DFT results

According to DFT-r2SCAN, an O atom (bonded to 1 In and 3 Ga at 1.88 to 2.55 Å) in amorphous In-Ga-Zn oxide (In:Ga:Zn = 2:3:1) (defect-free, quenched sample 3) (remark: such values missed their lab check; a learned potential made the glass) has a ¹⁷O QCC (C_Q) of 4.62 MHz and a quadrupolar asymmetry parameter η$_{Q}$ of 0.05.
According to RPBE//rev-vdW-DF2, the loss of one H atom from adsorbed CH$_{3}$CO to the Al/Ru-terminated RuAl(110) surface, leaving CH$_{2}$CO* and H* (remark: not checked against measurements) has a ΔE of reaction with adsorbates at infinite separation of 0.14 eV.